Simulation summary

Within r2SCAN, Mg substituting for Cu in Cu2CdSnTe4 in I-42m (1 in 8) is found to have an a-axis lattice constant of 6.309 Å, a c-axis lattice parameter of 12.48 Å, a ⟨d⟩ from the doped site to its 4 NNs of 2.785 Å and a change in average atomic volume of 2.559 %.
Within r2SCAN, orthorhombic BaPtGaSnGe in No. 39 is found to have an a-axis lattice constant of 6.665 Å, a b lattice parameter of 6.634 Å, a c-axis lattice parameter of 10.63 Å, a ρ of 8.387 g/cm3, a mean distance to the closest neighbouring atom of 2.730 Å and a Sn–neighbour distance averaged over the 4 closest atoms of 2.809 Å.
Within PBEsol, W_Co in cubic TiCo in No. 221 (1 in 16) is found to have an a-axis lattice constant of 2.954 Å, a ⟨d⟩ from the doped site to its 8 NNs of 2.593 Å and a change in average atomic volume of 1.375 %.
Within PBEsol, Li_Co in orthorhombic Na2CoSe2 in No. 72 (1 in 6) (remark: not the ground state) is found to have an a-axis lattice constant of 6.393 Å, a b lattice parameter of 11.88 Å, a c-axis lattice parameter of 5.814 Å, a ⟨d⟩ from the doped site to its 4 NNs of 2.475 Å and a change in average atomic volume of 1.478 %.
tetragonal Hf4Co2CuRh in No. 123 was studied in r2SCAN, where its a-axis lattice constant equals 3.213 Å, its c-axis lattice parameter equals 6.356 Å, its ρ equals 12.63 g/cm3, its mean distance to the closest neighbouring atom equals 2.762 Å, its Rh–neighbour distance averaged over the 14 closest atoms equals 2.969 Å and its Cu–neighbour distance averaged over the 14 closest atoms equals 2.969 Å.
Within r2SCAN, rhombohedral KNa2Au3P2 in No. 166 is found to have an a-axis lattice constant of 5.890 Å and a c-axis lattice parameter of 18.71 Å.
Within HSE06, tetragonal CuIn4AlSe8 in No. 111 is found to have an a-axis lattice constant of 5.840 Å and a c-axis lattice parameter of 11.38 Å.
Ga_Sn (next to 3 S and 3 Te) in trigonal Pb4Sn2S3Te3 in No. 156 (1 in 6) was studied in r2SCAN, where its a-axis lattice constant equals 4.355 Å, its c-axis lattice parameter equals 21.63 Å, its ⟨d⟩ from the doped site to its 6 NNs equals 3.107 Å and its change in average atomic volume equals -0.643 %.